First-principles data

As measured, Bi2ZnB2O7 (Pba2) has a static permittivity of 18.3 (orthorhombic, single crystal, 298 K, component eps33, constant stress). With r²SCAN, we obtain for Bi2ZnB2O7 [Pba2] a static k value of 19.8. As measured, YbS (Fm-3m) has a static permittivity of 9.5. Calculations on rock-salt YbS [Fm-3m] with HSEsol yield a static k value of 13.5. Calculations on orthorhombic CuGeO3 with r²SCAN+rVV10, with HSE06's ε∞ yield a static k value of 6.8. With PBEsol, we obtain for BaFeF4 [Cmc2_1] a static k value of 12.4. Experimentally, Ba5Ta4O15 (P-3m1) has a static permittivity of 28 (ceramic, at 5.55 GHz). Calculations on hexagonal perovskite Ba5Ta4O15 with revPBE+D3 yield a static k value of 42.5. Experiment gives Sr3Ga3TaSi2O14 (P321) a static permittivity of 11.8 (langasite type, single crystal, along a, 298 K). Calculations on Sr3Ga3TaSi2O14 [P321] with revPBE yield a static k value of 15.5. In experiments on NdScO3 (Pnma), the static permittivity is 27 (perovskite, polycrystal). Calculations on orthorhombic perovskite NdScO3 with r²SCAN+D4 yield a static k value of 23.4. As measured, RbBr (Fm-3m) has a static permittivity of 4.7 (bulk). With PBE+D3, we obtain for NaCl-type RbBr a static k value of 5.1.